amorphous SiO2 with 4.1 OH per nm², reaction O-H* + Ru(acac)3 → O-Ru(acac)2* + Hacac (Ru(acac)3 = tris(acetylacetonato)ruthenium) at a full inhibitor layer of (dimethylamino)trimethylsilane (bound by SiMe3(NMe2) + H* → SiC3H9* + C2H7N; 2.8 per nm²), less one molecule per cell,, 1.45 nm² cell
functional: optB88-vdW//r²SCAN+rVV10
remark: not checked against measurements; one patch of a glass that a learned potential made; the slab has a lower form; the top may be a constrained point on the way into the layer
transition-state energy relative to the separated reactants: 0.60 eV

a-Si3N4 surface bearing 4.3 NH2 groups and 4.3 NH groups per nm², reaction Mo(CO)6 → MoC6O6(NH2)* (in which the surface's Si-N bond parts, with what it took from the surface in brackets) at a full inhibitor layer of methanesulfonic acid (bound by MeSO3H + NH2* → CH3SO3* + NH3; 3.4 per nm²), surface cell area 1.16 nm²
functional: r²SCAN+rVV10
remark: not checked against measurements; an unconfirmed saddle; its edge-sharing tetrahedra may be unusually reactive; one patch of a glass that a learned potential made; the slab has a lower form
transition-state energy relative to the separated reactants: 1.71 eV
activation barrier relative to the adsorbed state: 2.38 eV
TS energy on the inhibited surface relative to that on the uninhibited surface, each at its best site: 0.71 eV

amorphous Al2O3 surface with an OH density of 7.2 nm⁻², reaction [C5H9O2]* + Mo(CO)6 → [C5H9O2]Mo(CO)5* + CO at a full inhibitor layer of pivalic acid (bound by tBuCOOH + OH* → C5H9O2* + H2O; 3.6 per nm²), surface cell area 1.11 nm²
functional: ωB97M-V//r²SCAN+rVV10
remark: not checked against measurements; one patch of a glass that a learned potential made; the slab has a lower form
transition-state energy relative to the separated reactants: 1.19 eV
activation barrier relative to the adsorbed state: 1.60 eV
reaction energy to the adsorbed products, relative to the separated reactants: 0.74 eV
energy of the separated products relative to the separated reactants: 0.91 eV

amorphous HfO2 surface with an OH density of 6.7 nm⁻², reaction [C4H9S]* + MoO2Cl2 → Cl* + [C4H9S]MoO2Cl at a full inhibitor layer of butanethiol (bound by BuSH + OH* → C4H9S* + H2O; 3.3 per nm²), less one molecule per cell,, surface cell area 1.19 nm²
functional: HSE06-D3(BJ)//r²SCAN+rVV10
remark: not checked against measurements; from a constrained structure, not a true saddle; one patch of a glass that a learned potential made; the constraint may raise the top
transition-state energy relative to the separated reactants: -1.03 eV
activation barrier relative to the adsorbed state: 0.32 eV

W (110), bare, reaction [C2H5O]* + Mo(CO)6 → [C2H5O]Mo(CO)5* + CO at a full inhibitor layer of ethanol (bound by EtOH → C2H5O* + ½ H2; 6.7 per nm²), less one molecule per cell,, surface cell area 1.48 nm²
functional: optB88-vdW//r²SCAN+rVV10
remark: not checked against measurements; from a constrained structure, not a true saddle; the reference layer relaxed to a lower form
transition-state energy relative to the separated reactants: 3.73 eV
activation barrier relative to the adsorbed state: 4.14 eV

bare Ru(0001), reaction [C4H7O]* + Hf(NEtMe)4 → NEtMe* + [C4H7O]Hf(NEtMe)3* (Hf(NEtMe)4 = tetrakis(ethylmethylamido)hafnium) at a full inhibitor layer of butanal (bound by butanal → C4H7O* + ½ H2; 3.8 per nm²), 1.57 nm² cell
functional: optB88-vdW//r²SCAN+rVV10
remark: not checked against measurements; from a constrained structure, not a true saddle
transition-state energy relative to the separated reactants: 0.94 eV
activation barrier relative to the adsorbed state: 1.99 eV

bare Cu(111), reaction [C2H5O]* + MoO2Cl2 → Cl* + [C2H5O]MoO2Cl at a full inhibitor layer of ethanol (bound by EtOH → C2H5O* + ½ H2; 4.7 per nm²), 1.48 nm² cell
functional: rev-vdW-DF2//r²SCAN+rVV10
remark: not checked against measurements; a higher saddle may lie on the way
transition-state energy relative to the separated reactants: -0.76 eV
activation barrier relative to the adsorbed state: 0.62 eV

pristine TiN(100), reaction [C5H7O2]* + MoOF4 → F* + [C5H7O2]MoOF3* at a full inhibitor layer of acetylacetone (enol) (bound by Hacac → C5H7O2* + ½ H2; 3.4 per nm²), surface cell area 1.78 nm²
functional: r²SCAN+rVV10
remark: not checked against measurements
transition-state energy relative to the separated reactants: -0.39 eV
reaction energy to the adsorbed products, relative to the separated reactants: -1.20 eV